Computed values

Task: estimate the PBEsol result for Al<sub>2</sub>B<sub>2</sub>N<sub>3</sub>Sb (space group Cm).
Answer: average distance from the Sb site to its first coordination shell 2.313 angstrom

Task: estimate the r2SCAN result for Sr3Si2Sb4 (space group C2/c).
Answer: average distance from the Sb site to its first coordination shell 2.597 angstrom

Q: What does PBE give for Sb<sub>4</sub>P<sub>3</sub>Cl<sub>3</sub> (space group Cm)?
A: The average distance from the Sb site to its first coordination shell is 2.689 angstrom.

Task: estimate the PBE result for SbB<sub>2</sub>N<sub>3</sub> (space group Cm) (remark: doubtful: the result may have an error that comes from the set-up or the analysis).
Answer: average distance from the Sb site to its first coordination shell 2.144 angstrom

Task: estimate the r²SCAN+D3(BJ) result for AlB3Sb4 (space group C2/m).
Answer: average distance from the Sb site to its first coordination shell 2.288 angstrom

Q: What does PBE+D3(BJ) give for Sb<sub>2</sub>SSe<sub>2</sub> (space group P3m1) (external pressure of 3 GPa) (remark: doubtful: the result may have an error that comes from the set-up or the analysis)?
A: The average distance from the Sb site to its first coordination shell is 2.784 angstrom.

Task: estimate the PBE result for In<sub>3</sub>BSb<sub>4</sub> (space group Pm).
Answer: average distance from the Sb site to its first coordination shell 2.680 angstrom

Q: What does PBE give for Au<sub>2</sub>Ni<sub>3</sub>Sb<sub>2</sub> (space group Cm)?
A: The average distance from the Sb site to its first coordination shell is 2.670 angstrom.

Task: estimate the PBE+D3(BJ) result for Sb<sub>2</sub>Te<sub>2</sub>S (space group R3m) (remark: doubtful: the result may have an error that comes from the set-up or the analysis).
Answer: average distance from the Sb site to its first coordination shell 2.962 angstrom